First-principles data

TiPt4Al3 (P4/mmm), with the lattice vectors of TiRh4Al3
functional: N12
density of states within about 0.2 eV of the Fermi level: 0.561 states/eV per atom

Ge2MnSe4 (R-3m), under 3 GPa pressure
functional: r²SCAN
density of states within about 0.2 eV of the Fermi level: 0.380 states/eV per atom
spin polarisation near the Fermi level: 48.93 %
largest spin moment on one atom: 3.918 μB